extra cobalt atom in amorphous SiOₓ where x = 1.5, q = +1, E<sub>F</sub> = E<sub>g</sub>/2 above the VBM, average of the lowest-energy sites of all cells | PBEsol on r2SCAN geometries (remark: not checked against measurements; the glass is a bond-switching model; this method may prefer other sites) | insertion energy relative to bulk Co 2.81 eV | dissolution energy with respect to a free Co atom -3.01 eV
reaction CuCl* → Cu* + Cl* on Al-terminated θ-CuAl2(001) precovered with 19.2 H per nm², lateral cell area: 1.46 nm² | r2SCAN+rVV10//rev-vdW-DF2 (remark: this method puts whole depositions too far uphill; the surface itself rearranges) | reaction energy with each species adsorbed separately -0.29 eV
protonolysis reaction NbCl<sub>3</sub>I<sub>2</sub>(g) + HI(g) → NbCl<sub>2</sub>I<sub>3</sub>(g) + HCl(g) | transition-state theory with Eckart tunneling on r2SCAN-D4//ωB97X-D3(BJ) (remark: the same calculation in ωB97M-V missed its lab check on rates) | log10 of the high-pressure-limit rate constant (cm³ molecule⁻¹ s⁻¹) at 100 °C -16.8 | log10 of the high-pressure-limit rate constant (cm³ molecule⁻¹ s⁻¹) at 200 °C -16.2 | log10 of the high-pressure-limit rate constant (cm³ molecule⁻¹ s⁻¹) at 300 °C -15.7 | log10 of the high-pressure-limit rate constant (cm³ molecule⁻¹ s⁻¹) at 400 °C -15.4
reaction Ir(EtCp)(chd)* → Ir(cyclo[CH2CHCHCHCHCH])(EtCp)* + H* on Ir(111) precovered with 5.0 O per nm², 1.61 nm² cell, chd: 1,3-cyclohexadiene | harmonic transition-state theory on optB88-vdW//rev-vdW-DF2 (remark: the same calculation in rev-vdW-DF2 missed its lab check on clean surfaces' barriers; an adsorbed state may be short-lived; may be too fast, as any rise to the separated fragments isn't counted) | log10 of the forward rate coefficient in s⁻¹ at 200 °C 8.5 | log10 of the forward rate coefficient in s⁻¹ at 300 °C 9.3 | log10 of the forward rate coefficient in s⁻¹ at 400 °C 9.8
In_6 adsorbed on pristine β-Si<sub>3</sub>N<sub>4</sub>(0001), most stable structure located, not reacted with the substrate | rev-vdW-DF2 (remark: the same calculation in r2SCAN+rVV10 missed its lab check; the surface is metastable, as it has a lower form) | energy gain per atom on clustering of isolated adatoms (positive if clustering is favorable) 0.33 eV | binding energy of one atom to the rest of the adsorbed cluster, relative to an isolated adatom (positive if bound) 0.79 eV | average energy per atom needed to remove all atoms of the cluster from the surface to vacuum as free atoms 3.23 eV | E_4 + E_2 − E<sub>N</sub> (adsorbed clusters, N the total number of atoms) 0.74 eV | E_3 + E_3 − E<sub>N</sub> (adsorbed clusters, N the total number of atoms) 1.83 eV
zircon (ZrSiO<sub>4</sub>), lanthanum incorporated on the zirconium sublattice neighboring a vacant oxygen site, charge 0, spin 1/2, about Cs symmetry, nucleus: Zr with 7 O at 2.06 to 2.26 Å, 3.17 Å from the atom with the most spin | HSE (remark: this charge is never the stable one; the isotropic part is numerically unsure by about 3 MHz; the isotropic part lacks core polarization) | ⁹¹Zr principal hyperfine coupling constant of smallest magnitude -1.32 MHz | intermediate-magnitude principal value of the ⁹¹Zr hyperfine tensor 6.56 MHz | A(⁹¹Zr) principal value (largest in magnitude) 7.33 MHz
SiO<sub>2</sub>(101) (α-cristobalite, 4.9 single silanols/nm²), reaction O-GaMe2* + N2O → O-GaMe(OMe)* + N2 (oxidant's insertion; following O-H* + GaMe3 → O-GaMe2* + CH4; the grafted Ga is bonded to one O and one OH of the surface), lateral cell size 1.63 nm² | HSE06-D3(BJ)//r2SCAN+rVV10 with a ωB97M-V cluster correction (remark: not checked against measurements) | reactant adsorption energy (negative if bound) -0.26 eV | net energy change from isolated reactants to isolated products -3.39 eV | ΔE<sub>rxn</sub> from separated reactants to products still adsorbed on the surface -3.52 eV | ΔE for desorption of the volatile product 0.13 eV
hydroxylated m-HfO<sub>2</sub>(-111) with 2.3 terminal OH, 2.3 bridging OH and 2.3 H<sub>2</sub>O per nm², surface O atom (bonded to 3 Hf, and to Ti of the adsorbate; 1.5 Å below the adsorbate-free surface's top heavy atom) beside the adsorbed product of the step O-H* + Ti(OiPr)4 → O-Ti(OiPr)3* + iPrOH, θ = 0.76 nm⁻² | r2SCAN ΔSCF on r2SCAN+rVV10 geometries (remark: its lab check passed, but had no case like this; the product may have lower forms) | O 1s core-level binding energy (CLBE, from the surface's pre-adsorption vacuum level, aligned to one measured peak) 534.73 eV | O 1s CLS relative to the substrate component -0.01 eV | O 1s BE shift from the substrate line (initial-state part only) 0.12 eV | final-state contribution to the O 1s core-level shift relative to the substrate peak -0.13 eV
4H-SiC (P6<sub>3</sub>mc), chlorine incorporated on the carbon sublattice neighboring a fluorine interstitial defect, C(h) site, total magnetization 0 μ_B (q = 0) and 1 μ_B (q = -1), metastable structure at q = 0 | DD-r2SCAN | ΔQ (0/-1) 1.62 amu^½ Å | maximum atomic displacement between charge states 0 and -1 0.26 Å
bare (100)-oriented MgO surface, one impact of a neutral 25 eV H atom, incident along the normal, aimed at a point 0.1 Å from the highest Mg atom, on a line that passes 0.10 Å from Mg at the top and 0.09 Å from O 2.1 Å below the top, slab at 0 K, depths below the host's highest atom, negative above it | r2SCAN molecular dynamics (remark: the pseudopotentials make the closest collision's repulsion too high; one trajectory, not a mean) | increase in potential energy at t = 0.1 fs -0.04 eV | increase in potential energy at t = 1 fs -0.09 eV | increase in potential energy at t = 1.9 fs -0.13 eV | increase in potential energy at t = 2.9 fs 0.88 eV | increase in potential energy at t = 3.9 fs 11.72 eV | increase in potential energy at t = 4.4 fs 23.62 eV
NbAl<sub>3</sub> (I4/mmm), vacancy-mediated potassium diffusion, substitutional on the Al site, paired with V_Al | PBEsol on r2SCAN geometries (remark: not checked against measurements) | impurity–vacancy binding energy (positive if attractive) 0.36 eV
monoclinic ZrO<sub>2</sub> (P2<sub>1</sub>/c), carbon incorporated on the oxygen sublattice, O site with 3 Zr ligands, mean bond length 2.09 Å, net spin moment 2 μB when the charge is +2 and 1 μB when it is +1, metastable geometry at charge +1 | HISS (remark: one charge is never the lowest (negative U); the spin is unsure; such values missed their lab check) | Franck–Condon relaxation energy in charge state +2 after a vertical transition from charge state +1 1.16 eV | Huang–Rhys S of the final charge state +2 after a vertical transition at the geometry of charge state +1 24 | effective phonon energy at charge +2, +2/+1 configuration coordinate 44 meV | Franck–Condon relaxation energy in charge state +1 after a vertical transition from charge state +2 1.11 eV | Huang–Rhys S of the final charge state +1 after a vertical transition at the geometry of charge state +2 23 | effective phonon energy at charge +1, +2/+1 configuration coordinate 42 meV